Formula & Symmetry & Case & Method & Static dielectric constant used in AMSET & Effective PO phonon energy ħω_PO [meV] \\
\hline
Hg₂GeTe₄ & I-4, tetragonal & temperature: 600, bands: hse06, carriers: holes, doping: 19 & phonons at Γ and the response to a field (r²SCAN) & 19.1 & 12 \\